Computed values

When GaSnSr (space group P6<sub>3</sub>/mmc) (at the r2SCAN equilibrium geometry) is calculated with HSE, the mean Fermi velocity v<sub>F</sub> is 5.98 ×10⁵ m/s.
We ran r²SCAN+rVV10//rev-vdW-DF2 on the reaction Rh(acac)(CO)2* + O* → Rh(CH3C(O)CHC(CH2)O)(CO)2* + OH* on Rh(111) (acac: acetylacetonate) (remark: the same calculation in rev-vdW-DF2 missed its lab check; the barrier may be too low, as DFT didn't follow the whole path; the slab's lower magnetic state isn't used) and found that its activation energy relative to the separately adsorbed reactants is 0.97 eV.
When Cl on C's site next to a vacancy of C in 4H-SiC (space group P63mc) (on the hexagonal site of C and the hexagonal site of C, net spin 0 μB at charge +1 and 1 μB at charge 0) is calculated with HISS (remark: such values missed their lab check), the classical (Franck-Condon) emission energy for radiative electron capture at charge +1 is 0.16 eV, the vertical defect-to-conduction-band transition energy, initial charge 0 is 1.56 eV, the vertical PL energy, valence band hole captured by the defect at q = 0 is 2.12 eV and the vertical optical ionization energy, hole to the valence band, initial charge state +1 is 3.52 eV.
When Ta substituting for In in InP (N<sub>defect</sub> = 1e20 cm^-3, charge state +2, free-carrier scattering omitted) is calculated with HSE06 (partly with r²SCAN force constants) + T-matrix and Boltzmann transport (remark: the same calculation in r2SCAN missed its lab check on dopants that give free carriers; the defect's scattering is probably a little low; from a small supercell, whose images affect the defect strongly), the defect contribution to the mean phonon scattering rate at 0.5 THz is 0.065 ns⁻¹, the defect contribution to the mean phonon scattering rate at 1 THz is 1.8 ns⁻¹, the defect contribution to the mean phonon scattering rate at 1.5 THz is 22 ns⁻¹, the defect contribution to the mean phonon scattering rate at 2 THz is 51 ns⁻¹ and the defect contribution to the mean phonon scattering rate at 3 THz is 33 ns⁻¹.
We ran ωB97M-V//ωB97X-D3(BJ) on the homogeneous gas reaction in which TiI4 and Al(C2H5)3 swap ligands to yield Ti(C2H5)I3 and Al(C2H5)2I and found that its Eckart tunneling correction factor for the highest transition state at 100 °C is 1, its Eckart tunneling correction factor for the highest transition state at 200 °C is 1, its Eckart tunneling correction factor for the highest transition state at 300 °C is 1 and its Eckart tunneling correction factor for the highest transition state at 400 °C is 1.
We ran binary-encounter-Bethe (BEB) theory on Hartree-Fock orbitals with an ωB97M-V threshold on gaseous CoF3 (name: cobalt trifluoride) (remark: not checked against measurements; Hartree-Fock's electronic state may differ from DFT's) and found that its electron-impact TICS at 15 eV is 0.0273 Å², its electron-impact TICS at 20 eV is 0.422 Å², its electron-impact TICS at 30 eV is 1.98 Å², its electron-impact TICS at 50 eV is 3.87 Å², its electron-impact TICS at 70 eV is 4.76 Å² and its electron-impact TICS at 100 eV is 5.27 Å².
We ran ωB97X-D3(BJ) on the gas-phase oxidative addition Ru(C2H5)Cp(CO) + CH4 → RuH(C2H5)(CH3)Cp(CO) and found that its ΔS<sub>rxn</sub> at 298 K and 1 bar is -143.9 J/(mol K) and its vibrational zero-point term in Δ<sub>r</sub>H is 8.1 kJ mol⁻¹.
We ran ωB97M-V without VV10//ωB97X-D3(BJ) on gaseous AlEt3 (name: triethylaluminium) (remark: not checked against measurements) and found that its rotationally averaged electronic polarisability in the static limit is 15.2 Å^3.
We ran LAK on r²SCAN geometries on an O atom (bonded to 2 Ga and 2 Zn; 3.77 Å from the defect) at interstitial H (charge +1; as a hydroxyl; nearest metals Ga at 2.5 Å, Ga at 2.5 Å, In at 2.6 Å, Ga at 2.9 Å and Ga at 3.3 Å) in amorphous In-Ga-Zn oxide (In:Ga:Zn = 1:2:1) (remark: such values missed their lab check; a learned potential made the glass) and found that its NQCC C_Q for ¹⁷O is -2.54 MHz.
We ran rev-vdW-DF2 on Ti(HBr)(NH<sub>2</sub>)Br<sub>2</sub>/TiN(100) with mixed N/Ti termination and found that its minimum adsorbate–surface Ti–N distance is 1.94 angstrom, its shortest bond between an Ti atom of the adsorbate and an Ti atom of the surface is 2.91 angstrom, its minimum adsorbate–surface Br–Ti distance is 2.76 angstrom, its minimum adsorbate–surface N–Ti distance is 2.19 angstrom, its max. Ti-Br bond length (adsorbate) is 2.79 angstrom and its intra-adsorbate Br–H bond length is 1.60 angstrom.
When Ce-doped Pca21 ZrO<sub>2</sub>, 12.5% of cation sites, with (010)-layered dopants occupying adjacent cation planes in sequence (stress-free Zr<sub>28</sub>Ce<sub>4</sub>O<sub>64</sub> supercell, uniform ferroelectric switching through the tetragonal phase) is calculated with r²SCAN (remark: not checked against measurements), the barrier height for polarization switching is 21.2 meV per formula unit, the energy difference between the reversed and initial states at fixed dopant positions is -0.2 meV per formula unit and the c-axis spontaneous polarization, half the polarization change on switching is 44.1 μC cm⁻².
We ran LDA on Si-doped layered hexagonal Al<sub>0.67</sub>Sc<sub>0.33</sub>N with charge-compensating cation vacancies (Si on 12.5%, vacancies on 4.17% of cation sites), layers held flat (fully relaxed, single Al<sub>24</sub>Sc<sub>16</sub>Si<sub>6</sub>N<sub>48</sub> SQS) (remark: not checked against measurements) and found that its unit-cell dimension a is 3.390 angstrom and its lattice parameter c is 4.222 angstrom.
When ClF3 adsorbed on bare rutile SnO2(110) (coverage 0.78 per nm², reacted: split into FCl (on O) and 2 × F (on Sn), 2 Cl-F bonds opened) is calculated with r²SCAN+rVV10 (remark: not checked against measurements; depends on the slab's thickness; other products may be lower), the energy change on reactive adsorption of the gas-phase molecule (negative if exothermic) is -4.38 eV.
We ran PBE0-D3(BJ) on gaseous GeMe3(NH2) and found that its r<sub>min</sub>(Ge–C), centre to ligand is 1.944 angstrom, its maximum Ge-C distance between the central atom and its ligands is 1.955 angstrom, its interatomic distance between the central germanium atom and the nitrogen atom of the ligand is 1.850 angstrom, its q(Ge) of the central atom, IAO is 1.14 e and its QTAIM charge on the central Ge is 1.76 e.
We ran rev-vdW-DF2//r²SCAN+rVV10 on AsH<sub>3</sub> precursor or reactant on a fluorinated monoclinic ZrO<sub>2</sub>(-111) surface with 18.0 fluorine atoms per nm² (intact molecule, surface coverage 0.75 nm^-2) (remark: not checked against measurements; the surface is metastable, as it has a lower form; a bond of the surface opens) and found that its adsorption energy E<sub>ads</sub> (negative = exothermic) is -0.39 eV.
We ran r²SCAN+rVV10//rev-vdW-DF2 on the reaction chain-C6* → CCCCC* + C* on Si-terminated C54-TiSi2(111) (chain-C6: a chain of bare carbon atoms) (remark: not checked against measurements; the surface itself rearranges) and found that its reaction energy relative to isolated adsorbed species, without coadsorbate interactions is -0.30 eV.